Task: estimate the r²SCAN+rVV10 result for neutral Vac(Ag) in AgZnInSe3 (silver zinc indium selenide) (C2221).
Answer: change in total supercell magnetisation on introducing a vacancy 0.00 μB